Simulation summary

Calculations on the reaction [S]* + HfCl4 → Cl* + [S]HfCl3* at a full inhibitor layer of benzenethiol (bound by PhSH → C6H5* + S* + ½ H2; 2.0 per nm²) on bare W(110) surface (1.48 nm² surface unit cell, gas-phase pressure of 10 Pa) with transition-state theory on rev-vdW-DF2//r²SCAN+rVV10 (remark: not checked against measurements; the product can fall back, so it assumes a further step that takes 1 s; with estimated vibrations) yield a log10 of the net rate per site in s⁻¹, ignoring competing reactions (150 °C) of -2.8, a log10 of the net rate per site in s⁻¹, ignoring competing reactions (250 °C) of -4.9 and a log10 of the net rate per site in s⁻¹, ignoring competing reactions (350 °C) of -6.4.
With transition-state theory on r²SCAN+rVV10, we obtain for the reaction [C6H4N3]* + Ru(tmm)(CO)3 → [C6H4N3]Ru(tmm)(CO)2* + CO (Ru(tmm)(CO)3 = tricarbonyl(trimethylenemethane)ruthenium) at a full inhibitor layer of benzotriazole (bound by benzotriazole + NH2* → C6H4N3* + NH3; 3.4 per nm²) on amorphous Si3N4 with 4.3 NH2 and 4.3 NH per nm² (1.16 nm² cell, gas at 10 Pa) (remark: not checked against measurements; from a constrained structure, not a true saddle; its edge-sharing tetrahedra may be unusually reactive; one patch of a glass that a learned potential made; the final products' energy is unknown; the slab has a lower form; with estimated vibrations) a log10 of the net rate per site in s⁻¹, ignoring competing reactions (150 °C) of -41.5, a log10 of the net rate per site in s⁻¹, ignoring competing reactions (250 °C) of -33.6 and a log10 of the net rate per site in s⁻¹, ignoring competing reactions (350 °C) of -28.2.
Calculations on the reaction OH* + ethanedithiol → C2H5S2* + H2O (ethanedithiol = 1,2-ethanedithiol) on OH-terminated amorphous SiO2 (4.1 OH nm⁻²) (1.45 nm² surface unit cell, gas-phase pressure of 10 Pa) with transition-state theory on rev-vdW-DF2//r²SCAN+rVV10 (remark: this method missed its lab check on sticking probabilities; one patch of a glass that a learned potential made; the slab has a lower form) yield a log10 of the net rate per site in s⁻¹, ignoring competing reactions (150 °C) of -11.6, a log10 of the net rate per site in s⁻¹, ignoring competing reactions (250 °C) of -9.8, a log10 of the net rate per site in s⁻¹, ignoring competing reactions (350 °C) of -8.5 and a log10 of the net rate per site in s⁻¹, ignoring competing reactions (450 °C) of -7.6.
With transition-state theory on optB88-vdW//r²SCAN+rVV10, we obtain for the reaction [C3H5O]* + MoCl5 → Cl* + [C3H5O]MoCl4* at a full inhibitor layer of acetone (bound by acetone → C3H5O* + ½ H2; 4.6 per nm²) on bare Mo(110) surface (1.54 nm² surface unit cell, gas-phase pressure of 10 Pa) (remark: not checked against measurements; each molecule is taken to wait as the bound ion; from a constrained structure, not a true saddle; the adsorbed precursor is ionized, so this holds only at about one per cell; the product can fall back, so it assumes a further step that takes 1 s; the top may be a constrained point on the way into the layer; with estimated vibrations) a log10 of the net rate per site in s⁻¹, ignoring competing reactions (250 °C) of -2.1, a log10 of the net rate per site in s⁻¹, ignoring competing reactions (400 °C) of -3.2 and a log10 of the net rate per site in s⁻¹, ignoring competing reactions (550 °C) of -5.2.